First-principles data

reaction Ir(MeCp)(chd)(g) + 6 HCOOH(g) → Ir(s) + C6H6(g) + 12 CO(g) + 21/2 H2(g), chd: 1,3-cyclohexadiene / CCSD(T) with measured sublimation enthalpies / reaction enthalpy at 298 K 8.29 eV
alpha-aluminium oxide (space group R-3c), Hf(Al)-Si(Al) pair, charge 0, C3 symmetry, atom: the defect's Si, with 3 O as neighbours / PBEsol at r2SCAN's lattice / single-atom (Einstein) wavenumber (stiffest axis, with all other atoms held) 525 cm-1
monoclinic HfO2 (space group P21/c), F on O's site next to Sr on Hf's site, charge 0, spin 1/2, on the O site with 3 Hf at a mean 2.08 Å, about C1 symmetry, nucleus: Hf with 7 O at 2.04 to 2.23 Å, 3.08 Å from the atom with the most spin / PBEsol on HSE06 geometries (remark: this charge is never the stable one; the isotropic part lacks core polarization) / isotropic ¹⁷⁷Hf hyperfine coupling a -6.79 MHz / axial ¹⁷⁷Hf hyperfine coupling b (A∥ = a + 2b) -0.26 MHz
rhombohedral perovskite lanthanum aluminum oxide, germanium hopping between interstitial positions, path: the lowest for long-range travel, charge 0 / DFT-r2SCAN (remark: depends on the cell's size; not checked against measurements) / migration barrier 1.90 eV
gaseous WH2Cl3 / ωB97X-D3(BJ) (remark: a structure keeps a stray imaginary mode) / dipole moment 0.57 D
Co(CO)4/CoSi2(111) (Si termination, N(CH3)2 precoverage 2.7 nm⁻²), 1.12 nm² surface supercell / rev-vdW-DF2 / shortest bond from adsorbate Co to surface Si 2.34 Å / shortest bond from adsorbate C to surface Co 1.90 Å / shortest bond from adsorbate C to surface Si 2.24 Å / shortest bond from adsorbate O to surface Si 1.78 Å / longest Co-C bond length within the adsorbate 1.91 Å / longest C-O bond length within the adsorbate 1.34 Å
GaN (P63mc) with Hf on 2.78% of the Ga sites (1.2×10²¹ cm⁻³), periodic array of neutral dopants, at the undoped r2SCAN lattice, site symmetry 3m / DFT-r2SCAN (remark: not checked against measurements) / mean nearest-neighbor distance of Hf 2.026 Å / shortest nearest-neighbor distance of Hf 2.024 Å / longest nearest-neighbor distance of Hf 2.034 Å / displacement of Hf from the lattice site 0.04 Å / mean nearest-neighbor distance of the replaced atom in the undoped host 1.948 Å
a-GaZnO (Ga:Zn = 2:1), Ga atom (with a share of the trapped electrons; neighbours O at 1.85, 1.90 and 1.93 Å; nearest metal Ga at 2.53 Å; 3.07 Å from the defect) at an O vacancy holding one H (charge -1; as H on metal; the missing O was bonded to 2 Ga and 1 Zn; nearest metals Ga at 1.8 Å, Ga at 1.9 Å, Ga at 3.1 Å, Ga at 3.1 Å and Zn at 3.3 Å) / r2SCAN ΔSCF (remark: not checked against measurements; a learned potential made the glass; metals trap two of the electrons; without the cell's charged background, about 0.2 eV higher per unit of positive charge) / core-level Ga 2p binding-energy shift (relative to its element's mean in the defect-free film) -0.42 eV
vitreous GeSe2, reaction Ge-Se + H2S → Ge-SH + H-Se of one molecule with one Ge-Se bond, at one 2.39 Å bond picked as typical, with the attacked Ge bonded to 4 Se, and the leaving Se to 1 Se and 1 Ge at an angle of 102° to the bond / rev-vdW-DF2 on r2SCAN+rVV10 geometries (remark: the same calculation in r2SCAN+rVV10 missed its lab check on reaction energies; a learned potential made the glass; includes a lasting rearrangement of the glass) / reaction energy (from the free gas and the empty glass, negative if favourable) 0.46 eV
an extra Mo atom in hydrogenated amorphous silicon carbonitride (SiCN:H) with 21% H, charge 0, mean over cells' lowest sites / r2SCAN+rVV10 on r2SCAN geometries (remark: not checked against measurements; the glass is a bond-switching model; the guest binds to a flaw of the glass in some cells; the glass settled further in some cells) / solution energy (against bulk Mo) 0.25 eV / solution energy (against a free Mo atom) -5.74 eV
amorphous In-Ga-Zn-O (In:Ga:Zn = 3:2:1), O atom (bonded to 3 In; 3.71 Å from the defect) at an O vacancy (charge 0; the missing O was bonded to 2 In, 1 Ga and 1 Zn; nearest metals Zn at 1.5 Å, Ga at 1.7 Å, In at 2.2 Å, In at 2.7 Å and In at 3.2 Å) / LAK on r2SCAN geometries (remark: such values missed their lab check; a learned potential made the glass) / quadrupole coupling C_Q of ¹⁷O 4.77 MHz
low-density SiO2 glass, one NO molecule, most stable site in a single supercell, center 3.27 Å from the nearest unperturbed host atom, shortest guest–host distance d(N–O) = 3.06 Å / rev-vdW-DF2 on r2SCAN+rVV10 geometries (remark: not checked against measurements; the glass is a bond-switching model; the search can miss sites where the gas takes an electron or reacts) / solution energy (from the free gas, negative if bound) -0.31 eV
clean C54-TiSi2(001) slab, surface Si atom (bonded to 4 Ti, and to Hf of the adsorbate; 0.1 Å above the adsorbate-free surface's top heavy atom) beside intact adsorbed HfCp(NMe2)3, coverage 0.64 × 10¹⁴ cm⁻² / r2SCAN ΔSCF on r2SCAN+rVV10 geometries (remark: its lab check passed, but had no case like this; the thin slab distorts; the surface is metastable, as it has a lower form; partly dissociated, with a bond stretched by over 18%; at best metastable, as a reacted form is lower) / core-level Si 2p3/2 binding energy (from the Fermi level, calibrated to one measured line) 99.07 eV / core-level Si 2p3/2 binding-energy shift (relative to the substrate's own line) 0.09 eV / initial-state part of the Si 2p3/2 shift (relative to the substrate's own line) 0.23 eV / final-state (screening) part of the Si 2p3/2 shift (relative to the substrate's own line) -0.14 eV
mono-H-terminated diamond(100)-(2×1) with one H per dimer atom, etch step (*C)2(*CH)CH + CH3(g) → (*C)2(*CH)C• + CH4(g) (CH3• taking H), 1.01 nm² supercell / transition-state theory on RPBE//r2SCAN+rVV10 (remark: r2SCAN+rVV10 missed its lab check on barriers; semilocal DFT tends to lower or remove radicals' barriers) / log10 of the rate of crossing the barrier in s⁻¹ (from the gas at 1 Torr, per free site, 25 °C) -4.8 / log10 of the rate of crossing the barrier in s⁻¹ (from the gas at 1 Torr, per free site, 250 °C) -1.1 / log10 of the rate of crossing the barrier in s⁻¹ (from the gas at 1 Torr, per free site, 600 °C) 1.0
monoclinic gallia, Br(O), charge +2, spin 1/2, on the O site with 3 Ga at a mean 1.91 Å, about C1 symmetry, nucleus: Br with 3 Ga at 2.48 to 2.64 Å and 2 O at 2.51 to 2.81 Å, part of the defect, 2.51 Å from the atom with the most spin / DFT-HSE06 (remark: this charge is never the stable one) / quadrupole coupling eQVzz/h of ⁷⁹Br 192 MHz / field-gradient asymmetry η 0.57 / net spin on the atom (in its Voronoi cell) 0.249 electrons / net s spin on the atom (in its PAW sphere) 0.011 electrons / net p spin on the atom (in its PAW sphere) 0.195 electrons / net d spin on the atom (in its PAW sphere) 0.002 electrons
gaseous XeF3, name: xenon trifluoride / G0W0@ωB97X-D3(BJ)//ωB97X-D3(BJ) (remark: not checked against measurements) / binding energy of occupied level 7 (counted from the highest, with levels of like energy grouped) 15.6 eV / binding energy of occupied level 8 (counted from the highest, with levels of like energy grouped) 16.6 eV / binding energy of occupied level 9 (counted from the highest, with levels of like energy grouped) 16.7 eV / binding energy of occupied level 10 (counted from the highest, with levels of like energy grouped) 17.9 eV / binding energy of occupied level 11 (counted from the highest, with levels of like energy grouped) 18.4 eV / binding energy of occupied level 12 (counted from the highest, with levels of like energy grouped) 27.0 eV